{"formula": "hydrogen-terminated Si(001)-2×1 surface, in-plane strain +1.5% (positive = tensile)", "case": "reaction GeH4(g) + H* → GeH3* + H2(g) (exchange with a surface group; the molecule's Ge atom gives one of its own H atoms to the leaving group, and takes the surface's) at a surface Si atom, lateral cell area of 2.44 nm²", "xc": "transition-state theory on rev-vdW-DF2//r²SCAN+rVV10", "remark": "not checked against measurements; a lower path may exist", "log10 of the reaction rate per free site in s⁻¹ from the gas at 1 Torr and 400 °C": -8.5, "log10 of the reaction rate per free site in s⁻¹ from the gas at 1 Torr and 600 °C": -5.3, "log10 of the reaction rate per free site in s⁻¹ from the gas at 1 Torr and 800 °C": -3.2, "log10 of the reaction rate per free site in s⁻¹ from the gas at 1 Torr and 1000 °C": -1.8, "common logarithm of the rate constant in s⁻¹ for the adsorbed reactant to cross the barrier at 400 °C": -0.6}
{"formula": "silanol-terminated SiO2(101) in the α-cristobalite structure, αOH = 4.9 OH/nm² (single silanols only)", "case": "reaction O-SiH2(NHtBu)* + NH3 → O-SiH2(NH2)* + tBuNH2 (co-reactant's ligand exchange; following O-H* + SiH2(NHtBu)2 → O-SiH2(NHtBu)* + tBuNH2; the grafted Si is bonded to one O of the surface), lateral cell area of 1.63 nm²", "xc": "transition-state theory on r²SCAN+rVV10", "remark": "this method missed its lab check on barriers; a higher saddle may lie on the way; a lower path may exist; the products lie above the transition state", "log10 of the reaction rate per free site in s⁻¹ from the gas at 1 Torr and 100 °C": -1.7, "log10 of the reaction rate per free site in s⁻¹ from the gas at 1 Torr and 200 °C": -1.1, "log10 of the reaction rate per free site in s⁻¹ from the gas at 1 Torr and 300 °C": -0.7, "log10 of the reaction rate per free site in s⁻¹ from the gas at 1 Torr and 400 °C": -0.5, "common logarithm of the rate constant in s⁻¹ for the adsorbed reactant to cross the barrier at 100 °C": 0.6, "common logarithm of the rate constant in s⁻¹ for the adsorbed reactant to cross the barrier at 200 °C": 2.9}